DFT results

crystal, case, functional, remark, result
gas-phase reaction GaBr2 → GaBr + Br, -, ωB97M(2)//PBE0-D3(BJ), not checked against measurements, enthalpy of bond dissociation at 298 K 146.0 kJ mol⁻¹
the gas-phase reaction SnMe3(Me-amd) → SnMe2(Me-amd) + Me, "Me-amd: N,N'-dimethylacetamidinato", ωB97M-V//PBE0-D3(BJ), -, "enthalpy of bond dissociation at 298 K 288.5 kJ mol⁻¹; free energy change ΔG for the reaction at 298 K, 1 bar 236 kJ mol⁻¹; free energy change ΔG for the reaction at 500 K, 1 bar 200 kJ mol⁻¹; free energy change ΔG for the reaction at 700 K, 1 bar 164 kJ mol⁻¹"
gas-phase reaction Cr(CO)5(CNMe) → Cr(CO)5 + CNMe, CNMe: methyl isocyanide, ωB97M(2)//PBE0-D3(BJ), this method missed its lab check, enthalpy of bond dissociation at 298 K 207.7 kJ mol⁻¹
gas-phase reaction Cr(PF3)4 → Cr(PF3)3 + PF3, -, r2SCAN-D4//PBE0-D3(BJ), this method missed its lab check; a ground state's spin is unsure, enthalpy of bond dissociation at 298 K 162.7 kJ mol⁻¹
gas-phase reaction SiF(NMe2)3 → SiF(NMe2)2 + NMe2, -, r2SCAN-D4//PBE0-D3(BJ), not checked against measurements, enthalpy of bond dissociation at 298 K 384.6 kJ mol⁻¹
gas-phase reaction WHF5 → WF5 + H, -, PBE0-D3(BJ), not checked against measurements, enthalpy of bond dissociation at 298 K 200.2 kJ mol⁻¹; entropy of reaction at 298 K and 1 bar 131 J/(mol K)
gas-phase reaction Si5H12 → Si(SiH3)3 + SiH3, -, r2SCAN-D4//PBE0-D3(BJ), -, enthalpy of bond dissociation at 298 K 283.1 kJ mol⁻¹
the gas-phase reaction BiH2(NHtBu) → BiH2 + NHtBu, -, ωB97M(2)//PBE0-D3(BJ), not checked against measurements, enthalpy of bond dissociation at 298 K 197.1 kJ mol⁻¹
the gas-phase reaction Mg(OSiMe3)2 → Mg(OSiMe3) + OSiMe3, -, ωB97M-V//PBE0-D3(BJ), not checked against measurements, "enthalpy of bond dissociation at 298 K 481.2 kJ mol⁻¹; free energy change ΔG for the reaction at 298 K, 1 bar 430 kJ mol⁻¹; free energy change ΔG for the reaction at 500 K, 1 bar 392 kJ mol⁻¹; free energy change ΔG for the reaction at 700 K, 1 bar 354 kJ mol⁻¹"
the gas-phase reaction BMe(OMe)2 → BMe(OMe) + OMe, -, r2SCAN-D4//PBE0-D3(BJ), not checked against measurements, enthalpy of bond dissociation at 298 K 524.1 kJ mol⁻¹
the gas-phase reaction TaCl4(OSiMe3) → TaCl4 + OSiMe3, -, PBE0-D3(BJ), not checked against measurements, enthalpy of bond dissociation at 298 K 455.9 kJ mol⁻¹; entropy of reaction at 298 K and 1 bar 188 J/(mol K)
gas-phase reaction CoCl2(OMe2) → CoCl2 + Me2O, -, ωB97M-V//PBE0-D3(BJ), this method missed its lab check, "enthalpy of bond dissociation at 298 K 78.3 kJ mol⁻¹; free energy change ΔG for the reaction at 298 K, 1 bar 41 kJ mol⁻¹; free energy change ΔG for the reaction at 500 K, 1 bar 14 kJ mol⁻¹; free energy change ΔG for the reaction at 700 K, 1 bar -13 kJ mol⁻¹"
the gas-phase reaction SeMe(SiMe3) → SeMe + SiMe3, -, r2SCAN-D4//PBE0-D3(BJ), -, enthalpy of bond dissociation at 298 K 314.7 kJ mol⁻¹
gas-phase reaction Si(vinyl)(NMe2)3 → Si(NMe2)3 + vinyl, -, ωB97M(2)//PBE0-D3(BJ), not checked against measurements, enthalpy of bond dissociation at 298 K 429.7 kJ mol⁻¹
gas-phase reaction BiH2(NEtMe) → BiH2 + NEtMe, -, ωB97M-V//PBE0-D3(BJ), not checked against measurements, "enthalpy of bond dissociation at 298 K 158.4 kJ mol⁻¹; free energy change ΔG for the reaction at 298 K, 1 bar 106 kJ mol⁻¹; free energy change ΔG for the reaction at 500 K, 1 bar 71 kJ mol⁻¹; free energy change ΔG for the reaction at 700 K, 1 bar 37 kJ mol⁻¹"
gas-phase reaction SbMe → Sb + Me, -, PBE0-D3(BJ), -, enthalpy of bond dissociation at 298 K 209.3 kJ mol⁻¹; entropy of reaction at 298 K and 1 bar 111 J/(mol K)
gas-phase reaction BaMe2 → BaMe + Me, -, r2SCAN-D4//PBE0-D3(BJ), not checked against measurements, enthalpy of bond dissociation at 298 K 184.1 kJ mol⁻¹
gas-phase reaction Si(CF3)(NMe2)3 → Si(CF3)(NMe2)2 + NMe2, -, PBE0-D3(BJ), not checked against measurements, enthalpy of bond dissociation at 298 K 389.1 kJ mol⁻¹; entropy of reaction at 298 K and 1 bar 196 J/(mol K)
gas-phase reaction SiMe3(OCH2CF3) → SiMe3 + OCH2CF3, -, PBE0-D3(BJ), not checked against measurements, enthalpy of bond dissociation at 298 K 470.5 kJ mol⁻¹; entropy of reaction at 298 K and 1 bar 188 J/(mol K)
gas-phase reaction MoO2(acac)2 → MoO2(acac) + acac, acac: acetylacetonato, ωB97M(2)//PBE0-D3(BJ), not checked against measurements, enthalpy of bond dissociation at 298 K 325.7 kJ mol⁻¹
gas-phase reaction MgCl(NHMe) → MgCl + NHMe, -, PBE0-D3(BJ), not checked against measurements, enthalpy of bond dissociation at 298 K 284.2 kJ mol⁻¹; entropy of reaction at 298 K and 1 bar 148 J/(mol K)
the gas-phase reaction AlMe2(iPr) → AlMe2 + iPr, -, CCSD(T)//PBE0-D3(BJ), not checked against measurements, enthalpy of bond dissociation at 298 K 303.2 kJ mol⁻¹
the gas-phase reaction ZnCpMe → ZnMe + Cp, -, ωB97M(2)//PBE0-D3(BJ), not checked against measurements, enthalpy of bond dissociation at 298 K 318.5 kJ mol⁻¹
gas-phase reaction InMe2(SiH3) → InMe(SiH3) + Me, -, PBE0-D3(BJ), not checked against measurements, enthalpy of bond dissociation at 298 K 252.4 kJ mol⁻¹; entropy of reaction at 298 K and 1 bar 137 J/(mol K)
gas-phase reaction AlCl2(NEt2) → AlCl(NEt2) + Cl, -, ωB97M(2)//PBE0-D3(BJ), not checked against measurements, enthalpy of bond dissociation at 298 K 495.3 kJ mol⁻¹
gas-phase reaction NbF → Nb + F, -, PBE0-D3(BJ), not checked against measurements; spin-orbit coupling is treated only roughly, enthalpy of bond dissociation at 298 K 547.7 kJ mol⁻¹; entropy of reaction at 298 K and 1 bar 97 J/(mol K)
gas-phase reaction TeClBr → TeCl + Br, -, PBE0-D3(BJ), spin-orbit coupling is treated only roughly, enthalpy of bond dissociation at 298 K 207.6 kJ mol⁻¹; entropy of reaction at 298 K and 1 bar 107 J/(mol K)
gas-phase reaction ZnMe(CH2SiMe3) → ZnMe + CH2SiMe3, -, r2SCAN-D4//PBE0-D3(BJ), the same calculation in ωB97M-V missed its lab check, enthalpy of bond dissociation at 298 K 291.1 kJ mol⁻¹
the gas-phase reaction AlMe2(NH2) → AlMe2 + NH2, -, PBE0-D3(BJ), not checked against measurements, enthalpy of bond dissociation at 298 K 438.5 kJ mol⁻¹; entropy of reaction at 298 K and 1 bar 162 J/(mol K)
gas-phase reaction WO2F2 → WOF2 + O, -, r2SCAN-D4//PBE0-D3(BJ), not checked against measurements, enthalpy of bond dissociation at 298 K 710.1 kJ mol⁻¹
gas-phase reaction ScCp2(SiH3) → ScCp2 + SiH3, -, ωB97M(2)//PBE0-D3(BJ), not checked against measurements, enthalpy of bond dissociation at 298 K 252.3 kJ mol⁻¹
gas-phase reaction Zr(NH2)(OMe)3 → Zr(NH2)(OMe)2 + OMe, -, PBE0-D3(BJ), not checked against measurements, enthalpy of bond dissociation at 298 K 446.4 kJ mol⁻¹; entropy of reaction at 298 K and 1 bar 171 J/(mol K)